DFT results

At the r²SCAN+D3(BJ) level, Sc2Bi2Sb2Te9 in No. 8 (pressure: 2 GPa) shows an a-axis length of 20.38 Å, a b-axis length of 4.185 Å, a c lattice constant of 14.10 Å, a density ρ of 6.770 g/cc, a mean nearest-neighbour (NN) spacing of 2.921 Å and a shortest Sc–neighbor distance in the first coordination shell of 2.892 Å.